First-principles data

Formula  Case  Functional  Remark  Net spin moment (charge state 0) [μB]  Length of the C atom's shortest bond, to C (charge state 0) [Å]  Intrinsic atomic orbital (IAO) charge of the C atom (charge state 0) [e]  Largest Hirshfeld spin of one atom, on C (charge state 0) [μB]
interstitial C near the interface of SiO2 on the polar faces of 4H-SiC  4H-SiC(0001) Si-face/SiO2 interface 1, site 0.5 Å on the 4H-SiC side, 2 C and 1 Si bonds at charge +2 vs. 1 C and 3 Si bonds at charge -2  hybrid DFT (HSE06)  one site in one model  2  1.398  -0.62  0.60